Calculated properties

crystal	space group	system	theory	remark	surface energy [J/m^2]
tetragonal BaLi2GeO4(100) surface	I-42m, no. 121	slab thickness = 5.4 Å	rigid-ion Morse (force field)	-	0.84
tetragonal AgSr8(001) surface	I4/mmm, no. 139	slab thickness = 4.4 Å	HISS	doubtful: it includes the strain energy of another functional's geometry	0.33
orthorhombic CuLaO3(010) surface	Pbcm, no. 57	slab thickness = 12.6 Å	vdW-DF-C09	doubtful: it includes the strain energy of another functional's geometry	1.31
BaMnF4	Cmc21	(010) surface, 22.6 Å film	r²SCAN+rVV10	not the ground state; doubtful: it includes the strain energy of another functional's geometry	0.46
La3Pd2CuIn3	P-62m	(10-10) surface, 19.7 Å film	r²SCAN+SOC	doubtful: it includes the strain energy of another functional's geometry	1.14
BaIrO3	P63mc	(11-20) surface, 11.4 Å film	optB88-vdW	doubtful: it includes the strain energy of another functional's geometry	1.02
La2Cu2Ga	Immm	(100) surface, 8.6 Å film	r²SCAN+SOC	doubtful: it includes the strain energy of another functional's geometry	1.01
tetragonal ordered In0.5Ga0.5Sb(110) surface	I-42d, no. 122	slab thickness = 6.7 Å	r2SCAN	-	0.52
monoclinic InZnCsP2(010) surface	C2/m, no. 12	slab thickness = 8.3 Å	PBEsol	-	0.49
tetragonal In4MgSr5(110) surface	P4/mmm, no. 123	slab thickness = 11.4 Å	SCAN+rVV10	doubtful: it includes the strain energy of another functional's geometry	0.66
ilmenite-type magnesium metagermanate(10-11) surface	-	slab thickness = 16.4 Å	PBEsol	-	1.70
tetragonal AlZn2Y2(100) surface	P4/mbm, no. 127	slab thickness = 6.9 Å	PBEsol	-	1.31
Ti4SnPN2	P-6m2	(11-20) surface, 6.2 Å film	HSE06	doubtful: it includes the strain energy of another functional's geometry	1.79
Zr5Mo	P4/mmm	(101) surface, 9.5 Å film	PET-MAD-S 1.6 (machine-learned potential)	-	1.97
hexagonal Hf6Si2P(10-10) surface	P-62m, no. 189	slab thickness = 18.6 Å	PBEsol	-	2.40
rhombohedral MoSiC2(11-20) surface	R3m, no. 160	slab thickness = 7.7 Å	r2SCAN	-	1.97
tetragonal Pt4BaSi4(100) surface	I4/m, no. 87	slab thickness = 12.7 Å	r²SCAN+SOC	doubtful: it includes the strain energy of another functional's geometry	1.28
tetragonal CuPt2Hf(100) surface	I4/mmm, no. 139	slab thickness = 7.9 Å	MS-B86bl	doubtful: it includes the strain energy of another functional's geometry	2.41
tetragonal Cu2AuMg(100) surface	I4/mmm, no. 139	slab thickness = 5.8 Å	PBEsol	-	1.35
BaSrIrGa	R3m	(11-20) surface, 8.7 Å film	r2SCAN	-	0.59
orthorhombic ZnCuPd3(110) surface	Cmcm, no. 63	slab thickness = 7.9 Å	PET-OMat-S (machine-learned potential)	-	1.50
Ba6Mg5Ag	Cmmm	(100) surface, 9.0 Å film	HSE06	doubtful: it includes the strain energy of another functional's geometry	0.43
cubic AlGaGe(110) surface	F-43m, no. 216	slab thickness = 8.8 Å	MACE-MPA-0 (machine-learned potential)	-	0.48
tetragonal Ag2MgGeS4(100) surface	I-4, no. 82	slab thickness = 5.6 Å	PET-OMat-S (machine-learned potential)	-	0.34